[r2SCAN meta-GGA] amorphous InGaZnO4 quenched at 270 K/ps, Zn atom (bonded to 4 O at 1.91 to 2.11 Å), defect-free, quenched sample 5 (remark: such values missed their lab check; a learned potential made the glass): electric quadrupole interaction constant C_Q(⁶⁷Zn) = 24.1 MHz, η_Q = 0.43